Calculated properties

crystal & case & method & average bond length of Zr in the domain interior [angstrom] & mean bond length of Zr at the wall [angstrom] \\
\hline
180° ferroelectric domain wall parallel to (100) in the polar orthorhombic (Pca2_1) phase of ZrO$_2$ & with the tetragonal pattern kept and the polar layers shifted by half a cell, strained across the polar axis by -1.5% along a and 0% along b & r2SCAN+rVV10 & 2.153 & 2.201 \\